{"compound": "vacuum-separated Hf₀.₅Zr₀.₅O₂ (011) slab containing 8 cation layers and constructed from the monoclinic structure (space group P21/c)", "system": "alternating Hf/Zr layers, coverage of 1 HF per 38 Å² surface cell on each side", "method": "PBEsol on r2SCAN+rVV10 geometries", "remark": "not checked against measurements; sensitive to the arrangement of H", "size of the vacuum-level shift from one face to the other [eV]": 0.05}